compound, theory, result
Ti₃SiC₂ (0001) [P6₃/mmc]/SrHCl (001) [P4/nmm] interface, r2SCAN+rVV10, shortest distance across 2.55 Å; interface dipole 2.13 eV
FeRh (110) [Pm3̄m]/CdCN₂ (011̄2) [R3̄m] interface, r2SCAN+rVV10, shortest distance across 2.04 Å; interface dipole 1.25 eV
ScB₂ (101̄1) [P6/mmm]/Y₂O₃ (110) [Ia3̄] interface, r2SCAN+rVV10, shortest distance across 1.51 Å; interface dipole 2.03 eV
WN (101̄0) [P6̄m2]/YAlO₃ (100) [Pnma] interface, r2SCAN+rVV10, shortest distance across 1.98 Å; interface dipole 1.44 eV
Pm-3m LaMg(100) on P63mc BeO(10-10), r2SCAN+rVV10, shortest distance across 2.61 Å; interface dipole -0.13 eV
Pd₃Te₂ (010) [Cmcm]/ZnSiAs₂ (100) [I4̄2d] interface, r2SCAN+rVV10, shortest distance across 2.31 Å; interface dipole 0.10 eV
LiPd (101̄0) [P6̄m2]/SiO₂ (100) [P4₁2₁2] interface, r2SCAN+rVV10, shortest distance across 1.83 Å
Nb₄N₅ (001) [I4/m]/BaHI (001) [P4/nmm] interface, r2SCAN+rVV10, shortest distance across 3.23 Å; interface dipole -0.01 eV
Fm-3m HoTe(100) on Ia-3d Y3Al5O12(100), r2SCAN+rVV10, shortest distance across 2.07 Å; interface dipole 0.54 eV
NdHg (100) [Pm3̄m]/CaO₂ (001) [I4/mmm] interface, r2SCAN+rVV10, shortest distance across 2.21 Å; interface dipole 0.82 eV
Nb₃Pt (100) [Pm3̄n]/Y₃Al₅O₁₂ (100) [Ia3̄d] interface, r2SCAN+rVV10, shortest distance across 2.00 Å; interface dipole 1.15 eV
LaCu₂ (0001) [P6/mmm]/Ag₂BaS₂ (0001) [P3̄m1] interface, r2SCAN+rVV10, shortest distance across 2.36 Å; interface dipole 0.21 eV